Computed values

transition-state theory on optB88-vdW//r2SCAN+rVV10 run on amorphous SiO2 with 4.1 OH per nm², carrying the product of Ru(chd)(CO)3 → Ru(chd)(CO)2* + CO, reaction Ru(chd)(CO)2* + H2 → Ru(chd)(CO)(H2)* + CO (with the co-reactant's H-H bond parted), 1.45 nm² slab cell, gas phase at 10 Pa (remark: not checked against measurements; a higher saddle may lie on the way; one patch of a glass that a learned potential made; the precursor's own reaction is doubtful; the slab has a lower form) finished: log10 of the rate constant of the reaction from the adsorbed state in s⁻¹ (250 °C) = -2.9